Calculated properties

At the HSE06 at r2SCAN's lattice level, a defect pair of an oxygen dopant on a nitrogen site and interstitial hydrogen in α-gallium(III) nitride (Cs geometry, charge q = 0) shows a mean separation of the defect's hydrogen atom from 2 neighbouring gallium atoms of 1.712 angstrom and a mean separation of the defect's oxygen atom from 2 neighbouring gallium atoms of 1.927 angstrom.
At the RPBE at r2SCAN's lattice level, a defect pair of a tin dopant on a gallium site and interstitial hydrogen in monoclinic gallium(III) oxide (0 charge state, 6-fold coordinated Ga site, Cs symmetry) shows a mean separation of the defect's hydrogen atom from 2 neighbouring gallium atoms of 1.700 angstrom.